{"compound": "charge-compensated Mg-doped tetragonal Hf0.5Zr0.5O2 (P42/nmc) with Mg on 3.12% of cation sites and vacancies on 1.56% of O sites", "system": "epitaxially strained to the (111) plane of the polar phase at +3% biaxial strain, in its own lowest-energy orientation, single Zr16Hf15MgO63 SQS", "method": "r²SCAN+rVV10", "remark": "not checked against measurements; the tetragonal cell is distorted, and is tetragonal only on average", "calculated band-gap energy (counting any defect levels) [eV]": 4.47}
{"compound": "Ti-site-substituted CaTiO3 in the perovskite structure (1 Hf per 8 f.u.)", "system": "cell and ions fully relaxed at 0 GPa, P1", "method": "HSE06 on r²SCAN+rVV10 geometries", "remark": "not checked against measurements", "calculated band-gap energy [eV]": 4.08}
{"compound": "anatase TiO2 with 2 Bi for Ti and 1 O vacancy in 12 formula units", "system": "lowest arrangement found, stress-free, space group P1", "method": "DD-PBE0 on r²SCAN+rVV10 geometries", "remark": "not checked against measurements; the anatase cell is partly reconstructed", "calculated band-gap energy [eV]": 3.71}
{"compound": "m-phase HfO2 with P21/c symmetry", "system": "coherent with the (011) plane of the polar phase at -2% biaxial strain, in its own most stable orientation", "method": "HSE06 on r²SCAN+rVV10 geometries", "remark": "not checked against measurements", "calculated band-gap energy [eV]": 5.94}
{"compound": "defective BaTiO3 in the perovskite structure with 1 O vacancy and 1 Ti-site Ca per 8 f.u.", "system": "relaxed to zero stress, lowest-energy configuration sampled, SG P1", "method": "DD-PBE0 on r²SCAN+rVV10 geometries", "remark": "not checked against measurements; a lower form of the perovskite cell exists; functionals give different space groups", "calculated band-gap energy [eV]": 4.04}
{"compound": "wurtzite GaN doped with 16.7% In on the cation sites", "system": "(0001) film, +2% biaxial strain, one Ga40In8N48 SQS", "method": "HSE06 on r²SCAN+rVV10 geometries", "remark": "this method missed its lab check", "calculated band-gap energy (counting any defect levels) [eV]": 2.44}
{"compound": "Sc-substituted m-phase HfO2 (P21/c) with a Sc cation fraction of 6.25% and a compensating O-vacancy fraction of 1.56%", "system": "epitaxially strained to the (111) plane of the polar phase at -3% biaxial strain, in its own lowest-energy orientation, single Hf30Sc2O63 SQS", "method": "r²SCAN+rVV10", "remark": "not checked against measurements; the monoclinic phase is strongly distorted", "calculated band-gap energy (counting any defect levels) [eV]": 4.21}
{"compound": "rock salt Al0.67Sc0.33N with Y on 16.7% of the cation sites", "system": "stress-free, one quasi-random Al24Sc16Y8N48 cell", "method": "HSE06 on r²SCAN+rVV10 geometries", "remark": "this method missed its lab check", "calculated band-gap energy (counting any defect levels) [eV]": 1.82}
{"compound": "Ca-substituted polar orthorhombic ZrO2 with Ca on 3.12% of cation sites and 1.56% of the O sites vacant to compensate it", "system": "(111) film, 0% biaxial strain, one Zr31CaO63 SQS", "method": "r2SCAN", "remark": "not checked against measurements", "calculated band-gap energy (counting any defect levels) [eV]": 3.95}
{"compound": "Mg:HfO2 in the antipolar Pbca phase, 3.12 cation% Mg, with compensating V_O on 1.56% of O sites", "system": "epitaxially strained to the (001) plane of the polar phase at -3% biaxial strain, in its own lowest-energy orientation, single Hf31MgO63 SQS", "method": "LDA", "remark": "not checked against measurements", "calculated band-gap energy (counting any defect levels) [eV]": 3.82}
{"compound": "wurtzite GaN alloyed with Zn and Hf at 12.5% and 12.5% of the cation sites, respectively", "system": "zero stress, single Ga36Zn6Hf6N48 SQS, homogeneous polarization switching via the nonpolar h-BN-like phase", "method": "HSE06 on r²SCAN+rVV10 geometries", "calculated band-gap energy (at the transition state) [eV]": 2.19}
{"compound": "multilayer WSe2 with 4 layers arranged as AbA–BcB–CaC–AcA", "system": "site order: bottom to top, uppercase = anion", "method": "optB86b-vdW", "remark": "not checked against measurements", "calculated band-gap energy [eV]": 1.11}